Simulation summary

Formula & Space group & Case & Functional & Remark & Quadrupole interaction constant eQV_zz/h for zirconium-91 [MHz] & Voronoi spin population of the atom [electrons] \\
\hline
m-ZrO$_{2}$ & - & N incorporated on the O sublattice neighboring a F interstitial defect, charge -1, spin 1/2, on the O site with 3 Zr at a mean 2.09 Å, about C1 symmetry, nucleus: Zr with 6 O at 2.05 to 2.32 Å and 1 N at 2.18 Å, 2.18 Å from the atom with the most spin & PBEsol on HSE06 geometries & this charge is never the stable one & -32.9 & -0.006 \\
HfZrO4 & Pc & Al on Zr's site next to N on O's site, polar orthorhombic phase, Hf and Zr in alternate (001) planes, charge +1, spin 1/2, on the O site with 1 Hf and 2 Zr at a mean 2.11 Å, about C1 symmetry, nucleus: Zr with 7 O at 2.09 to 2.31 Å, 3.13 Å from the atom with the most spin & r2SCAN on HSE06 geometries & - & 22.9 & 0.009 \\